wurtzite GaN [P63mc], pair made of scandium at the gallium position and a nitrogen monovacancy, charge -1, spin 1, about Cs symmetry, nucleus: Ga with 3 N at 1.99 to 2.00 Å, 2.87 Å from the atom with the most spin by DD-PBE0 on HSE06 geometries (remark: the ground state is unsure) -> quadrupole coupling eQVzz/h of ⁶⁹Ga 11.1 MHz, net spin on the atom (in its Voronoi cell) 0.268 electrons
beta-Ga2O3 [C2/m], bismuth at the gallium position, charge +1, spin 1/2, on the Ga site with 6 O at a mean 2.00 Å, about Cs symmetry, nucleus: Ga with 6 O at 1.93 to 2.09 Å, 5.52 Å from the atom with the most spin, mean of 2 alike by HSE06 -> quadrupole coupling eQVzz/h of ⁶⁹Ga 11.9 MHz, field-gradient asymmetry η 0.12, net spin on the atom (in its Voronoi cell) 0.001 electrons, net s spin on the atom (in its PAW sphere) 0.001 electrons